Simulation summary

[rev-vdW-DF2] TS for B penetration into the Si/Ti-terminated Ti₅Si₃(0001) surface, B at 2.1 at./nm², between its strongest binding sites on the surface and within 2.15 Å below it: largest atomic displacement in the host lattice = 0.58 Å, lattice distortion energy of the host = 0.88 eV
[rev-vdW-DF2] transition state for diffusion of O into the Al-terminated γ-TiAl(110) surface, indices of the four-atom cell, the most weakly bound atom of an adsorbed layer of 10.2 O atoms/nm² (7 per cell), with the others left on the surface, between its most stable site on the surface and that up to 2.15 Å deep (remark: the saddle leads to a state with another adatom moved): magnitude of the largest host-atom displacement from all O in the simulation cell = 0.96 Å, energy cost of the host-lattice distortion caused by all O atoms in the cell together = 2.67 eV
[rev-vdW-DF2] transition state for diffusion of P into the TiN(100) surface, 1.4 P atoms/nm² coverage, between the energetically preferred surface site and the preferred site 2.15 to 4.3 Å below the surface (remark: the saddle leads to a state with a displaced host atom): largest atomic displacement in the host lattice = 0.82 Å, lattice distortion energy of the host = 5.54 eV
[rev-vdW-DF2] Si incorporated interstitially just under the mixed Al–Ru termination of RuAl(110), Si areal density 1.3 nm⁻², energetically preferred site between 2.15 and 4.3 Å deep (remark: metastable, as a structure with a displaced host atom lies over 1 eV lower): largest atomic displacement in the host lattice = 1.17 Å, lattice distortion energy of the host = 5.26 eV
[rev-vdW-DF2] transition state of hydrogen in-diffusion at the silicon-terminated PtSi(011) surface, axes b < a < c, the most weakly bound atom of an adsorbed layer of 10.1 H atoms/nm² (8 per cell), with the others left on the surface, between its most stable site on the surface and that up to 2.37 Å deep: magnitude of the largest host-atom displacement from all H in the simulation cell = 0.29 Å, energy cost of the host-lattice distortion caused by all H atoms in the cell together = 0.63 eV
[rev-vdW-DF2] subsurface N interstitial in Si/Ti-terminated C54-TiSi₂(131), axes a < b < c, the most weakly bound atom of an adsorbed layer of 9.5 N atoms/nm² (7 per cell), with the others left on the surface, most stable site 2.15 to 4.3 Å deep (remark: the layer reconstructs the surface, and other reconstructions may be lower): magnitude of the largest host-atom displacement from all N in the simulation cell = 1.18 Å, energy cost of the host-lattice distortion caused by all N atoms in the cell together = 4.35 eV
[rev-vdW-DF2] transition state for diffusion of B into the Al-terminated θ-CuAl2(001) surface, B at 1.4 at./nm², between its strongest binding sites on the surface and within 2.15 Å below it (remark: the highest saddle may be that of a move along the surface): largest atomic displacement in the host lattice = 0.69 Å, lattice distortion energy of the host = 0.53 eV
[rev-vdW-DF2] Cl_ad on the (111) face of Rh, most favorable site, 1.8 Cl atoms nm⁻²: largest atomic displacement in the host lattice = 0.06 Å, lattice distortion energy of the host = 0.09 eV
[rev-vdW-DF2] transition state of H penetration into the stepped Ru(101̄5) surface, 9.9 H nm⁻² adsorbed layer with 10 atoms per cell, most weakly bound atom, between its lowest-energy site at depth 0 to 2.15 Å and that at depth 2.15 to 4.3 Å, other atoms of the layer left on the surface: magnitude of the largest host-atom displacement from all H in the simulation cell = 0.14 Å, energy cost of the host-lattice distortion caused by all H atoms in the cell together = 0.58 eV